Formula & Space group & System & Theory & Remark & Result \\
\hline
rubidium palladium fluoride (Rb2PdF5) & P4/mmm & - & SOGGA & - & density of states within about 0.2 eV of the Fermi energy 0.065 states/eV per atom \\
CsKRbIrH6 & F-43m & - & LDA & - & static relative permittivity 8.9 \\
cesium rubidium potassium hydride (Cs2RbKH4) & Cmmm & - & PBEsol & - & average high-frequency dielectric constant 3.112; isotropically averaged refractive index n(λ → ∞) 1.764 \\
francium manganese chloride (FrMnCl3) & P63/mmc & - & DD-PBE0 & not the ground state & magnetic moment 1.00 μ_B/atom \\
strontium calcium zinc chloride (SrCaZn2Cl8) & I-4 & +3.6% shear, axes [001] and [110] & PBEsol & - & static relative permittivity 9.5 \\
cesium calcium cadmium selenide (Cs2CaCd2Se4) & C2/m & - & DD-r2SCANH & - & calculated bandgap 3.23 eV \\
Ag2CdSnSTe3 & Cm & - & HSE06 & - & calculated bandgap 0.37 eV \\
TiAg2Au & Fmmm & - & BEEF-vdW & - & density of states within about 0.4 eV of the Fermi energy 1.041 states/eV per atom; DOS spin polarization near EF 39.95 %; largest on-site spin moment 0.777 Bohr magnetons \\
Ir-Sn compound IrSn2 & Fm-3m & - & r2SCAN & - & lowest optical-branch frequency at the BZ center (negative for an imaginary mode) 143.4 cm-1 \\
β-MoSi2 & P6222 & - & evGW@r2SCAN & - & calculated direct gap Eg,dir 0.802 eV \\
barium hafnium zirconium oxide (Ba3Hf2ZrO9) & Cmmm & - & AK13 & doubtful & hole effective mass (harmonic mean over directions) 1.491 m₀ \\
CuAl2AsSe2 & I-4m2 & - & PBEsol & - & bulk modulus 73 GPa \\